GGA-PBE gives rock-salt ClNa an average electron effective mass of 0.40 mₑ.

GGA-PBEsol predicts that N7Nb6Ta in R-3, No. 148 has a N(E) within ~0.4 eV of EF of 0.423 states/eV per atom.